{"compound": "dissociation step *CC(O)CHC(C)O → *CC(O)CHCO + *C on the (211) facet of Rh", "method": "RPBE//rev-vdW-DF2", "remark": "not checked against measurements", "ΔEr (each adsorbed species calculated separately) [eV]": -0.14}